With r²SCANh, we obtain for Cu18Sc17RhO36 (P-3m1, no. 164) an enthalpy of formation of -2.54 eV atom⁻¹.
Calculations on the (100) face of ThRhSb (F-43m, no. 216) with r2SCAN yield a valence band maximum below the vacuum level of 3.54 eV.
With the study of adsorption in BEEF-vdW (on RPBE's structures), we obtain for the (11-23) face of Ti3ON (R3c, no. 161) a BEEF-vdW ensemble uncertainty in the H adsorption energy of 0.07 eV.
Calculations on the (001) surface of Ba2ZrSe2S2 (I4/mmm) with r²SCAN+rVV10 yield a specific surface energy of 0.43 J m-2.
With r²SCAN+U, we obtain for Ni3(AsO4)2 (Cmce, no. 64) an elongation of the Wulff shape of 1.02, a Wulff shape flatness of 1.06, a Wulff area fraction of the main facet family of 29 %, a Wulff-shape surface energy Σγ_hkl A_hkl/ΣA_hkl of 1.19 J m-2, a nanoparticle formation energy (size 5 nm) of -1.317 eV atom⁻¹ and a Wadell sphericity of the Wulff polyhedron of 0.96.
With r²SCAN0, we obtain for Pd8Pt7NbF48 (R-3, no. 148) (remark: the magnetic order is undecided) a max. atomic moment of 1.51 μB, a net magnetization of 0.20 T and a magnetic energy difference ΔE = E_other − EFM (lowest-energy other order) of 4 meV per magnetic atom.
Calculations on RhGe32Si31 (P-43m, no. 215) with r2SCAN yield an enthalpy of formation of 0.03 eV atom⁻¹.
With r2SCAN, we obtain for the (100) face of ordered Hf2.5Zr0.5C2 (C2/m, no. 12) a fluorine adsorption energy calculated with the r²SCAN functional of -2.755 eV.
With r2SCAN, we obtain for the (001) face of AgPdO2 (P2/m, no. 10) (remark: may be polar) a specific surface energy of 0.89 J m-2.
Calculations on PbSn(BO3)2 (R-3, no. 148) with r2SCAN yield an elongation of the Wulff shape of 1, a Wulff shape flatness of 1.75, a Wulff area fraction of the main facet family of 38 %, a Wulff-shape surface energy Σγ_hkl A_hkl/ΣA_hkl of 0.67 J m-2, a nanoparticle formation energy (size 5 nm) of -2.075 eV atom⁻¹ and a Wadell sphericity of the Wulff polyhedron of 0.878.
Calculations on delta-AuSn (P63/mmc) with r²SCAN+rVV10 yield a ρ of 11.59 g/cm3, a formation energy with respect to competing phases of -32 meV per atom, an E_coh of 3.78 eV atom⁻¹ and a total DOS at the Fermi energy of 0.32 per eV per atom. Experiment gives it a density of 11.833 g/cm³ (287.8 K, specific gravity of alloy at this composition).
Calculations on ordered ZnTe0.8S0.2 (Imm2, no. 44) with DD-r²SCANH with spin-orbit coupling yield a difference between the lowest direct and fundamental band gaps (E_dir − Eg) in DD-r2SCANH of 0.00 eV.
With r²SCAN+rVV10, we obtain for Ba2Hf3S8 (C2/m, no. 12) a total magnetic moment per atom of 0.00 μB per atom.
With r2SCAN, we obtain for Ba3Tm2O6 (I4/mmm) an enthalpy of formation of -3.32 eV atom⁻¹.
With r2SCAN, we obtain for Sc2N (Fd-3m, no. 227) a total magnetic moment per atom of 0.00 μB per atom.
Calculations on the (010) face of Ra3Sb4 (Fdd2, no. 43) with r²SCAN+rVV10 yield a specific surface energy of 0.48 J m-2.